Computed values

Task: estimate the HSEsol result for triclinic CsScSnS4 (P-1).
Answer: calculated band gap 2.31 eV